DFT results

optB88-vdW//rev-vdW-DF2 gives the conversion of MoO(OH)Cl2* and H* into MoOCl2* and H2O* over the silicon-terminated (10-11) facet of hexagonal MoSi2 (remark: this method puts whole depositions too far uphill) a surface reaction energy ΔE, each adsorbate in its own cell of 0.36 eV.